Calculated properties

freestanding (100)-oriented Hf$_{0.5}$Zr$_{0.5}$O$_2$ thin film 8 cation layers thick, cut from the ferroelectric orthorhombic Pca2_1 phase, clean slab, c as the polar axis, Hf layers alternating with Zr layers by one-shot HSE06 on r2SCAN+rVV10 orbitals and geometries (remark: this method missed its lab check; the k-mesh can miss a band edge) → bulk-based ionization potential (IP) of the positive polar face 8.50 eV, bulk-based ionization potential (IP) of the negative polar face 8.80 eV
M-phase (P21/c) ZrO$_2$ (111) film with 5 layers of metal ions and vacuum on both sides, under +1.5% biaxial strain, clean surfaces by one-shot HSE06 on r2SCAN+rVV10 orbitals and geometries (remark: not checked against measurements; the k-mesh can miss a band edge) → ionisation energy I (mean of top and bottom faces) 7.79 eV, electron affinity referenced to the mean vacuum level of the two surfaces 2.38 eV, calculated band gap (counting any surface states) 5.41 eV
a free-standing (010) film of 2 cation layers cut from monoclinic (P21/c) HfO2, bare by one-shot HSE06 on r2SCAN+rVV10 orbitals and geometries (remark: this method missed its lab check; it may have no barrier to the lower form; only metastable; the k-mesh can miss a band edge) → ionisation energy I from bulk E$_v$ (mean of top and bottom faces) 8.14 eV